Computed values

Calculations on cubic AgNiCo₄S₈ (F4̄3m, No. 216) with DFT-r2SCAN yield an elastic modulus c11 of 148 GPa, an elastic modulus c12 of 87.3 GPa and an elastic modulus c44 of 44.8 GPa.
Calculations on FeAl2(PO4)3 (P1) with r²SCAN+U yield an elastic modulus c24 of -0.2 GPa, an elastic modulus c25 of 0.2 GPa, an elastic modulus c26 of -0.1 GPa, an elastic modulus c34 of -1.5 GPa, an elastic modulus c35 of 0.3 GPa and an elastic modulus c36 of 0.5 GPa.
With DFT-r2SCAN, we obtain for monoclinic Fe₂Pd₄Au₃ (C2/m, No. 12) an elastic modulus c11 of 247 GPa, an elastic modulus c12 of 139 GPa, an elastic modulus c13 of 144 GPa, an elastic modulus c22 of 223 GPa, an elastic modulus c23 of 142 GPa and an elastic modulus c33 of 203 GPa.
With r²SCAN+U+rVV10, we obtain for Sr3Fe2O5Br2 (I4/mmm) an elastic modulus c11 of 151 GPa, an elastic modulus c12 of 93.6 GPa, an elastic modulus c13 of 31.3 GPa, an elastic modulus c33 of 42.9 GPa, an elastic modulus c44 of 35.8 GPa and an elastic modulus c66 of 86.3 GPa.